With DFT (LDA), we obtain for FePt₂Co (space group P4/mmm, tetragonal) (in the CoNi₂Fe lattice) a density of states at the Fermi level of 1.260 states/eV per atom, an average band velocity magnitude at EF of 3.190 10⁵ m/s, a spin polarisation of the electronic states near the Fermi level of 0.22 % and a largest atomic spin magnetic moment of 2.200 μB.
Calculations on GaScN₂ (space group P4̄m2, tetragonal) with DFT (LDA) yield a harmonic mean of the directional hole effective masses of 1.211 mₑ.
With PBE0@PBE, we obtain for Zn₆CdMgO₈ (space group Cm, monoclinic) (under biaxial strain of +1% in the (001) plane) a computed direct gap Eg,dir of 3.208 eV.
With DFT-PBE, we obtain for AlSc₂YN₄ (space group P2/m, monoclinic) (under uniaxial strain of -3% in the [010] direction) a computed direct gap Eg,dir of 0.163 eV.
With SevenNet-0 (machine-learned potential), we obtain for PbHfSr₂O₆ (space group P4/mmm, tetragonal) (remark: without LO-TO splitting) a highest-frequency Γ mode without LO–TO splitting of 740 cm⁻¹.
With DFT-PBE, we obtain for GaInSc₂O₆ (space group R3, rhombohedral) (under biaxial strain of -2.25% in the (0001) plane) (remark: doubtful) a harmonic mean of the directional hole effective masses of 1.984 mₑ.
Calculations on AlGa₃N₄ (space group Pm, monoclinic) with DFT-PBEsol yield a longitudinal sound speed in the polycrystalline material of 7.883 km s⁻¹, a transverse wave speed cT in a polycrystalline solid of 4.487 km s⁻¹ and an elastic Debye temperature θD of 664.7 K.
Calculations on AlGaInP₃ (space group P3m1, trigonal) with MACE-MPA-0 (machine-learned potential) yield a formation enthalpy of -0.40 eV atom⁻¹.
Calculations on HgCdSeTe (space group P3m1, trigonal) with PET-OMat-S (machine-learned potential) (remark: without LO-TO splitting) yield a highest-frequency Γ mode without LO–TO splitting of 161 cm⁻¹.
Calculations on MoReS₂Te₂ (space group P3m1, trigonal) with rVV10 yield a mean density of states in a window of roughly ±0.2 eV centred on EF of 0.536 states/eV per atom.
With PET-OMat-S (machine-learned potential), we obtain for Mo₃WN₄ (space group P2/m, monoclinic) a volume per atom of 10.1 A^3/atom.
Calculations on RuZrHf₂N₄ (space group Pmmm, orthorhombic) (under biaxial strain of +0.8% in the (001) plane) with DFT-r2SCAN yield a volume per atom of 11.4 A^3/atom.